Computed values

## CrS$_{2}$ in No. 160
r²SCAN+D3(BJ) results
mean electron effective mass: 1.24 electron masses

## AlGa4P2As3 in Cm
DFT (PBEsol) results
mean electron effective mass: 0.08 electron masses

## Sn$_{2}$Ge$_{3}$Se$_{2}$Te$_{3}$ in No. 160
r2SCAN meta-GGA results
mean electron effective mass: 0.25 electron masses

## K$_{2}$MnCl$_{4}$Br$_{2}$ in No. 139
r²SCAN+rVV10 results
mean electron effective mass: 0.75 electron masses

## NaLi$_{3}$Ti$_{4}$Ir$_{4}$Sn$_{4}$ in No. 215
r2SCAN meta-GGA results
mean electron effective mass: 0.84 electron masses

## CdZn2HgSe4 in I-4
HSE06 hybrid DFT results
mean electron effective mass: 0.10 electron masses

## Al$_{2}$TaNbO$_{8}$ in No. 3
mBJ results
mean electron effective mass: 2.77 electron masses

## Sb$_{4}$SiSe$_{4}$S$_{4}$ in No. 44
r2SCAN meta-GGA results
remark: doubtful
mean electron effective mass: 0.28 electron masses

## Sr$_{5}$N$_{2}$SeS in No. 8
r2SCAN meta-GGA results
mean electron effective mass: 0.30 electron masses

## WMo$_{2}$S$_{6}$ in No. 8, free-standing 2D crystal, 2 monolayers
rVV10 results
mean electron effective mass: 0.43 electron masses

## Mo$_{4}$TeS$_{7}$ in No. 160
SG4 results
mean electron effective mass: 0.69 electron masses

## MnPdO4 in C2/m, sheet, 1 layer
HISS results
remark: not the ground state
mean electron effective mass: 0.72 electron masses

## BaBi$_{2}$B$_{2}$O$_{7}$ in No. 155
PBEsol+D3(BJ) results
mean electron effective mass: 0.54 electron masses

## Ag2In2STeSe2 in C2
r2SCAN meta-GGA results
mean electron effective mass: 0.08 electron masses

## MgPb$_{2}$S$_{3}$ in No. 164
DFT-LDA results
mean electron effective mass: 0.27 electron masses

## Mg$_{2}$ZrO$_{4}$ in No. 12
HSE06 hybrid DFT results
mean electron effective mass: 0.71 electron masses

## Al$_{2}$BPAs$_{2}$ in No. 156
vdW-DF results
mean electron effective mass: 0.19 electron masses

## In2Al2Se3Te in Pm
r²SCAN+D3(BJ) results
mean electron effective mass: 0.33 electron masses

## SrAl$_{2}$Ge$_{2}$O$_{8}$ in No. 147
r2SCAN meta-GGA results
mean electron effective mass: 0.44 electron masses

## Cs$_{3}$Al$_{2}$GaBi$_{3}$H$_{3}$ in No. 146
HSE06 hybrid DFT results
mean electron effective mass: 0.06 electron masses

## Ca5Se4Te in I4/m
optB86b-vdW results
remark: doubtful
mean electron effective mass: 0.39 electron masses

## MnS$_{2}$O$_{6}$F$_{2}$ in No. 147
rVV10 results
remark: doubtful
mean electron effective mass: 8.70 electron masses

## Al3GaTe10 in P1
TASK results
mean electron effective mass: 0.49 electron masses

## In5P2As3 in I-4m2
MVS results
mean electron effective mass: 0.10 electron masses